Calculated properties

anti-aligned MgCl2 bilayer in the AbC AcB registry, stacking listed bottom to top, anions in uppercase by rev-vdW-DF2 (remark: not checked against measurements) => valence band edge E_v relative to the vacuum above the top surface -8.321 eV, CBM energy referenced to the top-surface vacuum level -2.563 eV
OH-terminated α-cristobalite SiO2(101) with 4.9 OH nm⁻² as single silanols, reaction O-Ti(C5H5)(NMe2)2* + NH3 → O-Ti(C5H5)(NH2)(NMe2)* + HNMe2 (co-reactant's ligand exchange; following O-H* + TiCp(NMe2)3 → O-Ti(C5H5)(NMe2)2* + HNMe2; the grafted Ti is bonded to one O of the surface), 1.63 nm² surface cell by HSE06-D3(BJ)//r2SCAN+rVV10 => calculated initial band gap E_g of the thin slab with its surface states 4.34 eV, vacuum-referenced highest occupied level of the unreacted slab -5.98 eV, slab LUMO energy relative to vacuum before the reaction step -1.63 eV, calculated post-reaction bandgap of the thin slab with surface states included and any volatile product desorbed 4.46 eV, energy of the slab's highest occupied state with respect to vacuum after reaction and desorption of any gaseous byproduct -6.44 eV, E_LUMO of the reacted slab vs. vacuum (any gas-phase product removed) -1.98 eV
N vacancy near the interface of SiO2 deposited on the polar faces of Al0.25Ga0.75N, 5.9 Å into the Al0.25Ga0.75N from interface 2, the N face, (000-1), of Al0.25Ga0.75N against SiO2, at a site bonded to 2 Al + 2 Ga, Fermi level at the VBM of Al0.25Ga0.75N, against N2 molecules by HISS (remark: one site in one model; not converged with the cell's size; an unsure charge correction; not checked against measurements) => formation energy (q = +3) -1.39 eV, formation energy (q = +2) 0.11 eV
β-gallium oxide (C2/m), Pt dopant on a Ga site, charge state +1, at the Ga site coordinated by 6 O at 1.94–2.07 Å by r2SCAN meta-GGA (remark: such values missed their lab check) => initial-state chemical shift of the oxygen 1s binding energy, referenced to the perfect host, for the atom with the 3rd highest value among 3 distinct kinds located 2.0 Å from the centre of the defect 0.90 eV, ΔE_B(O 1s) relative to the perfect crystal (initial state, mean of 2 atoms 2.0 Å from the defect centre, 2nd highest value among 3 kinds of site there) 1.12 eV, initial-state O 1s core-level binding energy shift relative to pristine bulk, averaged over 3 atoms at 2.0 Å from the defect center (highest value among 3 inequivalent site types at that distance) 1.18 eV, O 1s binding energy shift relative to defect-free bulk in the initial-state approximation (single atom 3.4 Å from the defect centre) 0.43 eV
gas-phase dissociative electron attachment e⁻ + Pt(CO)3(NMe3) → Pt(CO)3⁻ + NMe3 by B2GP-PLYP-D3(BJ)//ωB97X-D3(BJ) (remark: not checked against measurements) => thermochemical threshold at 0 K -0.77 eV
polar orthorhombic (Pca21) ZrO2, +1% biaxially strained (101) film, homogeneous polarization reversal by polar/spacer layer interchange by r2SCAN meta-GGA (remark: not checked against measurements; another path to the same state is lower) => switching barrier E_b 65.2 meV per formula unit
single Nb-for-Si substitution 3.1 Å beneath the terminating Ni layer of δ-Ni2Si(100), indices refer to a cell with b < a < c by r2SCAN+rVV10 on rescaled rev-vdW-DF2 geometries (remark: the same calculation in rev-vdW-DF2 missed its lab check on pure metals; the clean slab may be magnetic) => substitutional formation energy E_form (Nb supplied by solid niobium, Si removed to solid silicon) 1.92 eV
hexagonal lanthanum oxide, complex formed by a Si dopant on a La site and a H interstitial defect, charge 0, Cs symmetry, local vibrational mode: the 5th highest of 7 by r2SCAN meta-GGA => angle between the c axis and the displacement of the defect H atom 52 deg